Computed values

PW91+SOC run on Cu finished: mean density of states in a window of roughly ±0.2 eV centred on E_F = 0.302 states/eV per atom, Fermi velocity averaged over the Fermi surface = 10.98 10⁵ m/s